Calculated properties

Q: What does PBEsol give for Ga$_3$Cd$_2$ZnV [C2/m, monoclinic] (remark: doubtful: the cell and its end members may not have kept one structure)?
A: The energy of mixing ΔE$_{mix}$ (reference states: VZn$_3$Ga$_3$ and VCd$_3$Ga$_3$, both in space group R$\bar{3}$m) is 11.44 meV/atom.